Relaxed structures from a DFT study of Si on As's site at the Al core of the 30° Shockley partial in AlAs (F-43m)

They can include metastable forms and reference structures, such as a clean host or a free molecule. Learned potentials proposed many of the starting structures, and made any amorphous part.

The defect in the dipole's cell (Al288As287Si, net moment 1 μB), relaxed in r2SCAN:
576
Lattice="21.4726 -19.6914 0.9582 20.3661 19.6914 -0.876 0 0 16.0645" pbc="T T T"
As 12.513 9.419 -0.378
Al 14.85 10.233 -0.258
Al 28.768 10.236 -0.312
As 17.218 6.142 -0.206
As 24.185 6.132 -0.171
Al 26.496 6.949 -0.223
Al 19.542 6.953 -0.172
As 19.513 9.411 -0.189
As 26.463 9.405 -0.233
Al 21.833 10.225 -0.183
As 14.874 12.695 -0.238
As 21.833 12.683 -0.151
Al 17.205 13.518 -0.163
Al 24.147 13.499 -0.179
As 21.944 2.855 -0.088
Al 17.287 3.688 -0.137
Al 24.254 3.675 -0.109
As 17.267 15.979 -0.084
As 24.169 15.958 -0.105
Al 19.6 16.809 -0.053
Al 15.24 0.418 0.038
Al 22.068 0.4 0.035
As 12.994 -0.459 0.124
Al 26.903 -2.867 0.23
Al 13.015 -2.923 0.279
As 29.34 -6.953 0.383
As 31.691 -3.599 0.372
Al 10.743 -6.307 0.463
Al 31.67 -6.084 0.471
As 10.778 -3.896 0.468
As 8.4 -7.013 0.592
Al 6.101 -2.901 0.708
Al 34.051 -2.807 0.8
As 6.15 -0.427 0.847
As 41.262 -0.418 1.048
Al 3.91 0.444 0.951
Al 38.953 0.411 1.093
As 34.203 -0.362 1.201
As 4.237 2.888 1.202
Al 6.596 3.688 1.269
As 6.654 6.149 1.371
Al 34.544 3.757 1.471
As 34.583 6.206 1.511
As 32.236 3.022 1.644
Al 8.999 6.937 1.552
Al 11.346 10.268 1.607
As 11.441 2.82 1.663
As 13.707 6.14 1.708
Al 29.953 7.012 1.668
As 29.937 9.457 1.68
As 9.597 -0.614 1.754
Al 13.764 3.682 1.783
Al 27.72 3.685 1.846
As 20.708 6.134 1.845
As 27.662 6.146 1.779
Al 23.025 6.948 1.837
Al 16.039 6.956 1.788
As 16.022 9.415 1.762
As 22.992 9.405 1.822
Al 18.349 10.233 1.816
Al 25.307 10.219 1.785
As 18.362 12.694 1.847
As 25.298 12.675 1.812
As 30.076 -0.43 1.942
As 18.459 2.861 1.894
As 25.418 2.858 1.904
Al 20.778 3.677 1.909
Al 20.685 13.512 1.866
As 20.737 15.973 1.947
Al 23.055 16.805 1.929
As 23.251 -0.423 2.048
Al 25.555 0.402 2.024
As 16.307 -0.414 2.102
Al 11.787 0.406 2.052
Al 18.612 0.409 2.058
As 18.755 -16.817 2.196
Al 21.07 -15.988 2.16
As 21.141 -13.526 2.241
Al 21.137 -6.149 2.25
As 21.078 -3.692 2.181
Al 16.438 -2.871 2.209
Al 23.395 -2.877 2.187
Al 16.526 -12.688 2.303
Al 23.464 -12.708 2.251
As 16.53 -10.232 2.329
As 23.489 -10.247 2.28
Al 18.843 -9.42 2.283
Al 25.817 -9.432 2.324
As 18.821 -6.962 2.267
As 25.809 -6.971 2.296
Al 14.18 -6.164 2.349
As 14.139 -3.705 2.306
As 28.095 -3.692 2.275
Al 30.419 -2.835 2.308
Al 32.216 0.663 2.299
Al 28.138 -6.15 2.367
Al 9.563 -3.015 2.394
As 30.496 -10.276 2.467
Al 11.894 -9.449 2.464
As 11.879 -7.001 2.495
As 32.839 -6.944 2.511
Al 7.239 -6.207 2.612
Al 35.184 -6.153 2.716
As 7.253 -3.756 2.666
Al 7.501 0.417 2.733
As 35.237 -3.692 2.794
Al 37.591 -2.882 2.894
As 2.837 -0.421 2.965
Al 0.542 0.42 3.016
As 37.817 -0.427 3.094
Al 35.516 0.376 3.182
As 7.819 2.826 3.262
As 35.665 2.86 3.436
Al 33.432 7.001 3.54
Al 10.188 3.594 3.603
As 10.182 6.077 3.589
As 12.512 9.418 3.639
Al 31.147 3.821 3.688
As 31.104 6.255 3.67
Al 12.511 6.943 3.692
Al 28.779 10.243 3.705
As 14.944 2.857 3.831
As 28.891 2.858 3.839
As 17.212 6.133 3.811
As 24.193 6.135 3.844
Al 19.538 6.951 3.845
Al 26.504 6.958 3.791
As 19.514 9.41 3.826
As 26.471 9.415 3.783
Al 14.847 10.236 3.758
Al 21.835 10.228 3.833
As 14.868 12.701 3.779
Al 24.161 13.51 3.835
As 21.951 2.858 3.927
Al 17.276 3.676 3.882
Al 24.26 3.677 3.906
As 21.844 12.69 3.863
Al 17.201 13.514 3.858
As 17.257 15.974 3.947
As 24.216 15.976 3.907
Al 22.1 0.403 4.048
Al 28.998 0.381 3.992
Al 19.587 16.805 3.968
As 19.799 -0.418 4.06
As 26.694 -0.423 4.062
Al 15.084 0.41 4.076
As 22.221 -16.81 4.162
Al 17.6 -15.993 4.219
Al 24.55 -15.982 4.174
As 17.607 -3.694 4.213
As 24.575 -3.697 4.216
Al 19.914 -2.873 4.181
As 12.747 -0.427 4.189
As 17.668 -13.527 4.295
As 24.626 -13.522 4.262
Al 19.982 -12.705 4.257
Al 26.959 -12.707 4.327
As 20 -10.243 4.288
As 26.995 -10.242 4.345
Al 15.375 -9.426 4.35
Al 22.321 -9.426 4.285
As 15.353 -6.972 4.34
As 22.305 -6.967 4.266
Al 17.662 -6.151 4.277
Al 24.63 -6.155 4.291
Al 12.956 -2.882 4.299
Al 26.898 -2.872 4.252
As 13.068 -10.249 4.441
As 29.345 -6.947 4.398
As 31.706 -3.588 4.382
Al 29.331 -9.424 4.45
Al 10.687 -6.147 4.487
Al 31.676 -6.078 4.486
As 10.643 -3.656 4.499
As 8.393 -6.994 4.609
Al 6.172 -2.898 4.718
Al 34.089 -2.851 4.811
As 6.436 -0.432 4.811
Al 4.094 0.414 4.934
Al 32.289 0.665 4.894
As 41.215 -0.422 5.082
Al 38.919 0.415 5.145
As 34.432 -0.443 5.23
As 4.267 2.871 5.207
Al 6.613 3.678 5.267
As 6.663 6.142 5.374
Al 34.575 3.759 5.471
As 34.595 6.207 5.527
Al 9.004 6.937 5.561
Al 11.346 10.269 5.622
As 11.396 2.79 5.703
As 32.289 2.994 5.668
As 13.694 6.121 5.727
Al 29.955 7.007 5.698
As 29.938 9.453 5.701
Al 13.74 3.656 5.809
Al 27.723 3.683 5.833
As 27.662 6.144 5.793
Al 16.03 6.945 5.803
Al 23.025 6.948 5.85
As 16.019 9.405 5.773
As 22.99 9.405 5.838
Al 18.347 10.226 5.83
Al 25.304 10.216 5.8
As 25.291 12.671 5.833
As 18.463 2.862 5.906
As 25.421 2.857 5.92
Al 20.78 3.678 5.922
As 20.708 6.134 5.859
As 18.365 12.687 5.86
Al 20.687 13.51 5.878
Al 23.062 16.809 5.93
As 30.292 -0.363 5.99
Al 18.623 0.409 6.04
As 20.744 15.971 5.955
As 16.326 -0.42 6.054
As 23.248 -0.422 6.08
Al 25.552 0.401 6.059
As 18.746 -16.814 6.214
Al 21.064 -15.984 6.178
As 21.078 -3.691 6.204
Al 16.438 -2.876 6.208
Al 23.395 -2.877 6.206
As 21.139 -13.522 6.258
Al 16.535 -12.684 6.319
Al 23.461 -12.698 6.268
As 23.491 -10.238 6.296
Al 18.846 -9.418 6.302
Al 25.821 -9.423 6.342
As 18.821 -6.961 6.289
As 25.82 -6.96 6.312
Al 14.184 -6.17 6.348
Al 21.138 -6.148 6.269
As 14.14 -3.713 6.283
As 28.126 -3.669 6.286
Al 30.456 -2.799 6.324
Al 11.656 0.391 6.27
As 16.533 -10.229 6.351
Al 11.893 -9.453 6.447
As 11.881 -7.006 6.441
Al 28.151 -6.134 6.382
As 30.497 -10.277 6.48
As 32.836 -6.944 6.528
Al 7.233 -6.217 6.639
Al 9.534 -3.011 6.631
Al 35.182 -6.159 6.745
As 7.229 -3.77 6.72
As 35.23 -3.698 6.838
Al 37.58 -2.876 6.925
As 2.875 -0.415 6.91
Al 0.578 0.421 6.987
Al 7.365 0.441 6.955
As 37.777 -0.416 7.156
As 9.539 -0.604 7.253
Al 35.48 0.445 7.26
As 7.779 2.86 7.299
As 35.672 2.901 7.466
Al 10.164 3.611 7.633
As 10.172 6.088 7.607
Al 33.43 7.009 7.552
Al 31.14 3.74 7.691
As 31.121 6.196 7.682
Al 12.507 6.944 7.708
As 12.512 9.417 7.653
Al 28.767 10.236 7.719
As 14.966 2.86 7.844
As 17.216 6.143 7.826
Al 26.496 6.948 7.805
As 19.512 9.411 7.843
As 26.463 9.404 7.798
Al 14.851 10.226 7.772
Al 21.832 10.226 7.849
As 14.878 12.685 7.792
As 21.945 2.856 7.942
As 28.868 2.882 7.853
Al 17.286 3.688 7.894
Al 24.256 3.676 7.919
As 24.185 6.132 7.86
Al 19.541 6.954 7.86
As 21.832 12.684 7.882
Al 17.207 13.511 7.871
Al 24.145 13.5 7.853
As 24.168 15.959 7.928
Al 29.076 0.436 7.964
As 17.272 15.971 7.958
Al 19.605 16.806 7.982
As 19.76 -0.415 8.08
As 26.766 -0.411 8.062
Al 15.237 0.418 8.07
Al 22.07 0.4 8.065
As 22.231 -16.81 8.168
Al 17.616 -15.984 8.246
Al 24.561 -15.983 8.177
As 17.589 -3.688 8.231
As 24.587 -3.689 8.229
Al 19.901 -2.87 8.197
As 12.993 -0.459 8.156
As 17.674 -13.52 8.314
As 24.63 -13.523 8.269
Al 19.987 -12.701 8.277
Al 26.965 -12.717 8.337
As 20.006 -10.24 8.305
Al 22.325 -9.423 8.302
As 22.312 -6.963 8.282
Al 17.651 -6.147 8.294
Al 24.636 -6.148 8.305
Al 13.014 -2.923 8.31
Al 26.913 -2.866 8.26
As 26.996 -10.25 8.359
Al 15.364 -9.422 8.366
As 15.337 -6.964 8.359
As 29.341 -6.952 8.415
As 31.692 -3.598 8.407
As 13.048 -10.228 8.456
Al 29.33 -9.429 8.466
Al 10.742 -6.307 8.495
Al 31.671 -6.085 8.507
As 10.777 -3.896 8.5
As 8.399 -7.013 8.623
Al 6.099 -2.899 8.74
Al 34.058 -2.841 8.846
As 6.149 -0.426 8.88
Al 3.909 0.445 8.985
As 41.292 -0.423 9.081
Al 38.995 0.412 9.142
As 34.269 -0.393 9.217
As 4.235 2.888 9.234
Al 6.595 3.687 9.301
As 6.652 6.147 9.403
Al 34.577 3.764 9.511
As 34.589 6.211 9.54
Al 8.998 6.934 9.584
Al 11.345 10.262 9.639
As 11.44 2.82 9.695
As 32.269 3.01 9.714
As 13.706 6.14 9.739
Al 29.954 7.009 9.691
As 29.937 9.455 9.708
As 9.596 -0.613 9.786
Al 13.763 3.682 9.815
As 27.661 6.147 9.807
Al 16.038 6.956 9.821
As 16.021 9.415 9.796
Al 18.348 10.232 9.849
Al 25.305 10.219 9.814
As 25.297 12.676 9.844
As 18.457 2.862 9.925
As 25.417 2.858 9.932
Al 20.775 3.678 9.938
Al 27.716 3.688 9.867
As 20.706 6.135 9.876
Al 23.023 6.949 9.867
As 22.991 9.406 9.854
As 18.361 12.691 9.883
Al 20.684 13.511 9.901
As 30.149 -0.421 10.039
Al 25.564 0.402 10.045
As 20.737 15.971 9.985
Al 23.055 16.805 9.963
As 16.305 -0.414 10.133
As 23.258 -0.421 10.075
Al 11.786 0.406 10.084
Al 18.608 0.41 10.087
As 18.768 -16.814 10.23
Al 21.079 -15.984 10.193
As 21.08 -3.69 10.212
Al 16.437 -2.871 10.241
Al 23.398 -2.876 10.217
As 21.146 -13.523 10.274
Al 16.534 -12.684 10.336
Al 23.467 -12.706 10.283
As 23.491 -10.244 10.312
Al 18.846 -9.418 10.315
As 18.822 -6.961 10.298
As 25.811 -6.969 10.328
Al 21.139 -6.147 10.281
As 14.139 -3.705 10.338
As 28.101 -3.687 10.306
Al 32.32 0.644 10.298
As 16.532 -10.229 10.361
Al 25.818 -9.43 10.356
Al 14.18 -6.164 10.38
Al 28.141 -6.149 10.399
Al 9.562 -3.014 10.426
Al 30.433 -2.855 10.363
As 30.493 -10.281 10.499
Al 11.893 -9.449 10.495
As 11.879 -7.001 10.526
As 32.837 -6.954 10.544
Al 7.238 -6.206 10.643
Al 35.184 -6.169 10.747
As 7.252 -3.754 10.697
As 35.234 -3.721 10.833
Al 7.5 0.416 10.766
Al 37.582 -2.886 10.93
As 2.841 -0.422 11.002
As 37.845 -0.433 11.118
Al 0.548 0.419 11.059
Al 35.55 0.381 11.235
As 7.818 2.826 11.295
As 35.695 2.873 11.466
Al 10.188 3.593 11.636
As 10.181 6.076 11.622
Al 33.435 7.001 11.571
Al 31.121 3.835 11.719
As 31.102 6.264 11.697
Al 12.511 6.941 11.725
As 12.512 9.416 11.672
Al 28.777 10.247 11.731
As 17.211 6.134 11.844
Al 26.499 6.961 11.819
As 26.469 9.417 11.813
Al 14.847 10.236 11.793
As 14.865 12.698 11.816
As 14.943 2.858 11.863
As 28.871 2.873 11.871
Al 17.276 3.677 11.915
Al 24.253 3.679 11.932
As 24.19 6.137 11.873
Al 19.537 6.951 11.877
As 19.514 9.41 11.859
Al 21.835 10.228 11.866
As 21.844 12.689 11.897
Al 17.197 13.516 11.892
Al 24.161 13.51 11.868
As 24.216 15.975 11.941
Al 28.975 0.404 12.031
As 21.946 2.858 11.955
As 17.25 15.975 11.983
Al 19.581 16.805 12.003
As 19.795 -0.419 12.087
As 26.685 -0.425 12.088
Al 15.084 0.41 12.108
Al 22.094 0.403 12.07
As 22.222 -16.811 12.198
Al 24.551 -15.984 12.208
As 17.607 -3.695 12.244
As 24.575 -3.696 12.247
Al 19.914 -2.873 12.212
As 12.746 -0.427 12.221
Al 17.619 -15.979 12.255
As 17.676 -13.516 12.329
As 24.625 -13.524 12.295
Al 19.989 -12.699 12.291
As 20.003 -10.238 12.321
Al 22.323 -9.424 12.317
As 22.306 -6.965 12.298
Al 17.662 -6.151 12.309
Al 24.631 -6.154 12.323
Al 12.956 -2.882 12.331
Al 26.898 -2.874 12.284
Al 26.957 -12.711 12.36
As 26.99 -10.248 12.377
Al 15.375 -9.426 12.382
As 15.353 -6.972 12.372
As 29.333 -6.962 12.431
As 31.687 -3.629 12.418
As 13.068 -10.249 12.471
Al 29.324 -9.434 12.483
Al 10.687 -6.147 12.519
Al 31.663 -6.103 12.52
As 10.643 -3.656 12.531
As 8.393 -6.992 12.638
Al 6.172 -2.898 12.751
Al 34.052 -2.827 12.82
As 6.436 -0.432 12.846
Al 4.094 0.413 12.971
As 41.209 -0.422 13.119
Al 32.253 0.669 13.148
Si 34.368 -0.443 13.171
Al 38.907 0.409 13.187
As 4.267 2.87 13.242
Al 6.613 3.677 13.301
As 6.662 6.141 13.407
Al 34.582 3.753 13.499
As 34.59 6.204 13.558
Al 9.003 6.935 13.594
As 11.396 2.79 13.736
As 32.265 3.035 13.697
Al 29.946 7.02 13.724
As 29.934 9.463 13.729
Al 11.346 10.267 13.656
Al 13.74 3.656 13.842
As 13.695 6.121 13.76
As 27.655 6.154 13.822
Al 16.03 6.946 13.837
As 16.018 9.407 13.809
Al 25.305 10.215 13.832
As 18.463 2.862 13.938
As 25.406 2.86 13.947
Al 27.702 3.696 13.867
As 20.709 6.134 13.891
Al 23.025 6.947 13.882
As 22.991 9.404 13.87
Al 18.347 10.228 13.864
As 18.364 12.688 13.893
As 25.292 12.67 13.866
Al 20.686 13.51 13.912
As 30.215 -0.377 14.032
Al 20.78 3.677 13.954
As 20.742 15.971 13.988
Al 23.061 16.809 13.963
As 16.326 -0.42 14.086
As 23.229 -0.425 14.103
Al 18.623 0.409 14.071
Al 25.524 0.403 14.078
Al 21.063 -15.985 14.215
As 21.075 -3.693 14.235
Al 16.438 -2.876 14.24
Al 23.391 -2.879 14.237
As 18.747 -16.816 14.252
As 21.139 -13.523 14.292
Al 23.46 -12.7 14.302
As 23.49 -10.239 14.329
Al 18.845 -9.419 14.334
As 18.819 -6.961 14.321
As 25.816 -6.963 14.345
Al 21.136 -6.15 14.301
As 14.14 -3.712 14.316
As 28.116 -3.673 14.323
Al 11.657 0.392 14.303
Al 16.532 -12.684 14.352
As 16.531 -10.229 14.383
Al 25.819 -9.426 14.375
Al 14.184 -6.17 14.38
Al 28.146 -6.139 14.415
Al 30.451 -2.819 14.356
As 30.496 -10.28 14.513
Al 11.893 -9.452 14.479
As 11.881 -7.006 14.473
As 32.836 -6.949 14.562
Al 7.233 -6.217 14.672
Al 9.535 -3.011 14.664
Al 35.178 -6.146 14.777
As 7.23 -3.771 14.752
As 35.214 -3.688 14.858
As 2.869 -0.415 14.946
Al 37.558 -2.865 14.952
Al 0.569 0.419 15.024
Al 7.367 0.441 14.989
As 37.711 -0.402 15.175
Al 35.371 0.454 15.237
As 9.54 -0.604 15.286
As 7.78 2.86 15.332
As 35.658 2.903 15.504
As 10.173 6.089 15.64
Al 33.427 7.008 15.585
Al 10.165 3.611 15.667
Al 31.107 3.777 15.722
As 31.108 6.224 15.709
Al 12.508 6.945 15.742
As 14.967 2.86 15.876
As 28.845 2.889 15.878
Al 28.997 0.44 15.991
As 19.759 -0.416 16.113
As 26.707 -0.416 16.083
As 22.23 -16.812 16.204
Al 24.559 -15.984 16.212
Al 19.9 -2.871 16.23
Al 17.602 -15.986 16.276
As 17.669 -13.522 16.346
As 24.629 -13.524 16.302
Al 19.983 -12.703 16.309
As 20.003 -10.242 16.337
Al 22.323 -9.425 16.335
As 22.308 -6.966 16.314
Al 24.632 -6.152 16.339
Al 17.65 -6.147 16.327
As 17.589 -3.689 16.263
As 24.579 -3.693 16.262
Al 26.964 -12.718 16.369
As 26.995 -10.251 16.391
Al 15.363 -9.422 16.399
As 15.337 -6.964 16.392
As 13.048 -10.228 16.488
Al 29.329 -9.429 16.497
